formula  case  method  remark  result
O vacancy in the near-interface region of the SiO2/4H-SiC stack with polar interfaces, model 3  0.6 Å into the amorphous SiO2 from interface 2, the C face, (000-1), of 4H-SiC against SiO2, total charge 0, reaction: Si-C + H2O → Si-OH + H-C  DFT-HSE06  one path at one site in one model; the bonds that change differ from those named; may include a change elsewhere in the stack; not checked against measurements  Ea (forward) 3.04 eV; back-reaction barrier, Eb,rev 3.12 eV; reaction energy (negative = exothermic) -0.08 eV
the reaction SiCl* → Cl* + Si* on Ru/Si-terminated CsCl-type RuSi(110) precovered with 14.4 Si per nm²  0.97 nm² cell  optB88-vdW//rev-vdW-DF2  not checked against measurements; the surface itself rearranges; an adsorbed state may be short-lived  reaction energy for separately adsorbed reactants and products -0.04 eV
m-phase HfO2 (P21/c) containing lanthanum at 3.12% and phosphorus at 3.12% of all cations  zero pressure, one Hf30LaPO64 SQS  r²SCAN+rVV10  -  mean Bader charge on La atoms 2.14 e; mean Bader charge on Hf atoms 2.72 e; mean Bader charge on P atoms 3.86 e; mean Bader charge on O atoms -1.37 e
reaction Ru(Me-amd)2(CO)2* → Ru(Me-amd)(CO)2* + Me-amd* on Ru(10-15) precovered with 5.9 NH per nm²  1.69 nm² cell, Me-amd: N,N'-dimethylacetamidinate  harmonic transition-state theory on RPBE//rev-vdW-DF2  the layer rearranges into a higher form than its reference, and a lower one may exist; the search may have missed a lower arrangement of the layer; may be too fast, as any rise to the separated fragments isn't counted; the reactant is unbound in this method, so this means little  log10 of the forward rate constant in s⁻¹ at 200 °C 11.4; log10 of the forward rate constant in s⁻¹ at 300 °C 11.7; log10 of the forward rate constant in s⁻¹ at 400 °C 11.8
cubic Y2O3  H_i-O_i pair, charge -1, C1 symmetry, atom: the defect's H, with 1 O and 3 Y as neighbours  DFT-r2SCAN  -  Einstein wavenumber ν̃_E in the stiffest direction with the remaining atoms held fixed 2675 cm⁻¹; Einstein-oscillator wavenumber ν̃_E for one atom vibrating along its second-stiffest axis in an otherwise rigid lattice 1679 cm⁻¹; Einstein-oscillator wavenumber ν̃_E for one atom vibrating along its axis of smallest force constant in an otherwise rigid lattice 715 cm⁻¹
a-InGaO (In:Ga = 1:5)  O atom (neighbours Ga at 1.84 Å (which has 4 O), Ga at 1.86 Å (4 O), In at 2.15 Å (5 O)), pristine, quenched model 6, 1 eV broadening, energies calibrated against the measured ZnO peak  LAK with a full core hole on r²SCAN geometries  such values missed their lab check; a learned potential made the glass  oxygen K-edge XAS onset (0.25 Mb cross-section threshold) 532.71 eV; center of gravity of the O K-edge absorption from 528 to 548 eV 538.38 eV; O K-edge XANES peak energy (peak 1 of 2) 534.2 eV; hν at the 2nd of 2 O K-edge absorption maxima 536.0 eV
boron and yttrium co-doped AlN, hexagonal BN-like polymorph with planarity enforced, 8.33% and 8.33% of cation sites respectively  zero pressure, one Al40B4Y4N48 SQS  DFT-r2SCAN  not checked against measurements  relative energy with respect to the wurtzite phase 278.2 meV per formula unit
clean (0001) surface of rhenium  etch step CHF3(g) → CHF2 (on 3 Re) + F (on 1 Re) (CHF3 breaking its C-F bond), 1.05 nm^2 surface supercell  rev-vdW-DF2//r²SCAN+rVV10  not checked against measurements; a lower path may exist  activation barrier relative to the adsorbed state 1.40 eV; ΔETS (relative to the separated reactants) 1.25 eV; transition-state energy relative to the final state, ETS − EFS 1.70 eV; overall barrier height, max(Ej − Ei) for state j after state i 1.40 eV
intact Si–O bond near the interface of monoclinic-phase HfO2(001) on amorphous SiO2  0.6 Å into the amorphous SiO2 from interface 1, total charge 0, reaction: Si-O + NH3 → Si-NH2 + H-O  RPBE  one path at one site in one model; the bonds that change differ from those named; more than one step, with one saddle converged; not checked against measurements  transition-state energy relative to the isolated neutral site and gas-phase NH3 2.04 eV
a-InGaO (In:Ga = 1:1)  In atom (bonded to 4 O and 1 H; to 5 O without the defect; 1.84 Å from the defect) at an O vacancy holding one H (charge +1; as H on metal; the missing O was bonded to 1 In and 2 Ga; nearest metals Ga at 1.6 Å, In at 2.1 Å, Ga at 2.1 Å, In at 3.5 Å and Ga at 3.7 Å)  DFT-r2SCAN  not checked against measurements; a learned potential made the glass; without the cell's charged background, about 0.2 eV higher per unit of positive charge; with the core hole its sign may differ  In 1s BE shift (initial state only) vs. mean In BE of the defect-free film 0.15 eV; initial-state In 1s core-level shift (CLS) from the same atom's binding energy in the pristine structure 0.56 eV
argutite (GeO2)  point defect Mn_Ge, total spin moment of 3 μB in the 0 charge state and 4 μB in the -1 charge state  DFT-r2SCAN  a lower electronic state was found; such values missed their lab check  emission FWHM at 0 K for hole capture in charge state -1 0.63 eV
ferroelectric o-phase (Pca21) Hf0.5Zr0.5O2 (001) layer between two grounded Rh (111) contacts  8-cation-plane slab with ordered cations, fcc Rh epitaxially strained to the slab, atomically abrupt contacts, no domain walls, zero of polarization at cubic fluorite  LDA on r²SCAN+rVV10 geometries  the same calculation in HSE06 missed its lab check; the electrode is strained by up to 5.4%  hole injection barrier at the electrode to which the polarization points 1.57 eV
shorted BaTiO3-based FeCAP (P4mm phase, (001) orientation) with Pt(001) electrodes  17 cation planes, TiO2-terminated, fcc Pt strained to the film, abrupt single-domain model, Nb in place of all the outermost cations at the top interface, polarized toward the top interface  r²SCAN+rVV10  the same calculation in HSE06 missed its lab check  conduction-band offset from the electrode Fermi level (P away from the interface) 0.41 eV; n-type Schottky barrier with polarisation pointing towards the interface 0.71 eV; EF − EV at the interface that the polarisation points away from 1.82 eV; hole injection barrier at the electrode to which the polarization points 1.52 eV
a-In–Ga–Zn–O with cation ratio In:Ga:Zn = 3:2:1  O atom (bonded to 4 In; 3.11 Å from the defect) at interstitial H (charge -1; as H on metal; nearest metals Zn at 1.8 Å, In at 1.9 Å, Ga at 2.6 Å, Ga at 3.0 Å and In at 3.0 Å)  HSE06 on r²SCAN geometries  such values missed their lab check; a learned potential made the glass; usually not the lowest form at this charge  ¹⁷O quadrupolar coupling constant C_Q 2.60 MHz
a-In–Ga–Zn–O with cation ratio In:Ga:Zn = 1:4:1  O atom (bonded to 1 In, 1 Ga and 1 Zn; 3.05 Å from the defect) at an O vacancy with one H 2.6 Å away (charge -1; as H on metal; the missing O was bonded to 1 In and 2 Ga; the metals nearest to the vacant site are Ga at 1.4 Å, In at 1.9 Å, Ga at 2.1 Å, Zn at 3.1 Å and Ga at 3.4 Å)  LAK on r²SCAN geometries  such values missed their lab check; a learned potential made the glass; metals trap two of the electrons, and in HSE06 such forms are almost never as stable as charge +1  ¹⁷O quadrupolar coupling constant C_Q 4.79 MHz
Ga_As substitutional defect near the HfO2/GaAs(110) interface  depth 1.1 Å into GaAs from interface 1 (top GaAs(110)/HfO2 interface), bonded to 3 Ga and 1 Hf  DFT-HSE06  one site in one model; this method missed its lab check  isotropic hyperfine coupling constant A_iso of the 69Ga nucleus with the most spin density, charge state +1 -104.1 MHz